First-principles data

1. Sr2ZnSb2 (Cmc21): r2SCAN and r2SCAN+rVV10 (remark: signs depend on the cell's orientation) r33 Pockels coefficient 2.82 pm/V, r42 Pockels coefficient -1.13 pm/V, r13 Pockels coefficient 0.57 pm/V, r51 Pockels coefficient 0.48 pm/V, r23 Pockels coefficient -0.20 pm/V
2. PbZr3O8 (I-42m): DFT (r2SCAN) (remark: signs depend on the cell's orientation) r41 Pockels coefficient 3.56 pm/V, r63 Pockels coefficient 1.93 pm/V